[DFT (r2SCAN)] amorphous mixed oxide of indium, gallium and zinc in the atomic proportions 4:1:1, O atom (bonded to 3 In; 2.29 Å from the defect) at an O vacancy with one H 2.9 Å away (charge -1; as H on metal; the missing O was bonded to 3 In and 1 Zn; the metals nearest to the vacant site are In at 1.9 Å, In at 2.1 Å, Zn at 2.2 Å, In at 2.2 Å and In at 3.6 Å) (remark: such values missed their lab check; a learned potential made the glass; it may ionize in a larger cell; metals trap two of the electrons, and in HSE06 such forms are almost never as stable as charge +1): electric quadrupole coupling constant C_Q of the O-17 nucleus = 3.69 MHz, electric-field-gradient (EFG) asymmetry η = 0.53
[optB88-vdW//rev-vdW-DF2] N2H4 adsorbed on Rh(211) precovered with 1.7 acac per nm², 1.78 nm² cell, acac: acetylacetonate (remark: the same calculation in rev-vdW-DF2 missed its lab check on clean surfaces): adsorption energy E_ads (negative = bound) = -1.82 eV
[r²SCAN on HSE06 geometries] magnesium oxide (MgO), Sc dopant on a Mg site neighboring a Sc dopant on a Mg site (Sc_Mg–Sc_Mg), charge +1, spin 1/2, about D2h symmetry, nucleus: Sc with 6 O at 2.11 to 2.17 Å, part of the defect and with the most spin, mean of 2 alike (remark: not checked against measurements): ⁴⁵Sc quadrupolar coupling constant C_Q = 1.76 MHz
[LAK on r²SCAN+rVV10 geometries] 2H-WS2 (P63/mmc) with Mo on 4.17% of the W sites (7.7×10²⁰ cm⁻³), bulk layered crystal, periodic array of neutral dopants, at the undoped r2SCAN+rVV10 lattice, no spin-orbit coupling (remark: not checked against measurements): energy shift of the top of the valence band on doping, with the cores of the host atoms lined up = -0.009 eV, retained spectral weight at the valence band maximum (VBM) = 100 %, Mo contribution to the valence band maximum = 4.2 %, CBM energy of the doped crystal relative to the pristine CBM, after alignment at the host cores = -0.015 eV, Bloch spectral weight of the CB edge = 97 %, Mo share of the CB edge = 8.7 %